crystal  system  method  remark  result
the reaction CH2C(C)CC(CH)CH2* + O* → CH2C(C)CC(CH)CH* + OH* on Ru(10-15)  -  harmonic transition-state theory on optB88-vdW//rev-vdW-DF2  the same calculation in rev-vdW-DF2 missed its lab check on barriers  log10 of the site-normalized forward rate constant in s⁻¹ at unit coverages, 200 °C -5.1; log10 of the site-normalized forward rate constant in s⁻¹ at unit coverages, 300 °C -1.9; log10 of the site-normalized forward rate constant in s⁻¹ at unit coverages, 400 °C 0.3; log10 k_b (s⁻¹ per site, unit coverages) at 300 °C 5.0
Rh(211)-mediated conversion of the SiOC(CH3)(CHC(CH3)(O)) adsorbate to acetylacetonate and Si adspecies  acac: acetylacetonate  harmonic transition-state theory on rev-vdW-DF2  this method missed its lab check on barriers  log10(k_f/s⁻¹) at 200 °C 3.5; log10(k_f/s⁻¹) at 300 °C 5.3; log10(k_f/s⁻¹) at 400 °C 6.5; log10 k_b (s⁻¹ per site, unit coverages) at 300 °C 6.9
surface decomposition of Ir(CH2CHCCH2)* to Ir* + CH2CHCCH2* over Ir(211)  -  harmonic transition-state theory on r2SCAN+rVV10//rev-vdW-DF2  the same calculation in rev-vdW-DF2 missed its lab check on barriers; the saddle is mainly another motion than the bond's breaking  log10(k_f/s⁻¹) at 200 °C 2.3; log10(k_f/s⁻¹) at 300 °C 4.2; log10(k_f/s⁻¹) at 400 °C 5.6; log10 k_b (s⁻¹ per site, unit coverages) at 300 °C 4.8
surface reaction TaNCl(ads) → TaCl(ads) + N(ads) on ε-TaN(10-11) with N termination  -  harmonic transition-state theory on optB88-vdW//rev-vdW-DF2  the same calculation in rev-vdW-DF2 missed its lab check on barriers; the saddle has no imaginary mode on a rigid slab  log10(k_f/s⁻¹) at 200 °C -1.0; log10(k_f/s⁻¹) at 300 °C 1.4; log10(k_f/s⁻¹) at 400 °C 3.2; log10 k_b (s⁻¹ per site, unit coverages) at 300 °C 8.8
the reaction Ti(N(CH3)2)(Cp)* → Ti(Cp)* + N(CH3)2* on N/Ti-terminated TiN(100)  -  harmonic transition-state theory on RPBE//rev-vdW-DF2  the saddle has no imaginary mode on a rigid slab  log10(k_f/s⁻¹) at 200 °C -2.3; log10(k_f/s⁻¹) at 300 °C 0.5; log10(k_f/s⁻¹) at 400 °C 2.4; log10 k_b (s⁻¹ per site, unit coverages) at 300 °C 6.7
reaction HF* → F* + H* on Ni/Si-terminated NiSi(010) (axes b < a < c)  -  harmonic transition-state theory on r2SCAN+rVV10//rev-vdW-DF2  the same calculation in rev-vdW-DF2 missed its lab check on barriers; the saddle is mainly another motion than the bond's breaking  log10(k_f/s⁻¹) at 200 °C 11.3; log10(k_f/s⁻¹) at 300 °C 11.4; log10(k_f/s⁻¹) at 400 °C 11.5; log10 k_b (s⁻¹ per site, unit coverages) at 300 °C -5.8; common logarithm of the reaction probability per molecule striking the surface from the gas at 300 °C -0.3
dissociation of adsorbed MoH(CO)2 into adsorbed Mo(CO)2 and H on Mo(110)  -  harmonic transition-state theory on rev-vdW-DF2  this method missed its lab check on barriers  log10(k_f/s⁻¹) at 200 °C 10.9; log10(k_f/s⁻¹) at 300 °C 11.3; log10(k_f/s⁻¹) at 400 °C 11.6; log10 k_b (s⁻¹ per site, unit coverages) at 300 °C 11.7
dissociation of adsorbed CF2O into adsorbed CFO and F on W(110)  -  harmonic transition-state theory on optB88-vdW//rev-vdW-DF2  the same calculation in rev-vdW-DF2 missed its lab check on barriers; the saddle is mainly another motion than the bond's breaking  log10(k_f/s⁻¹) at 200 °C 10.0; log10(k_f/s⁻¹) at 300 °C 10.4; log10(k_f/s⁻¹) at 400 °C 10.6; log10 k_b (s⁻¹ per site, unit coverages) at 300 °C -6.7; common logarithm of the reaction probability per molecule striking the surface from the gas at 300 °C 0.0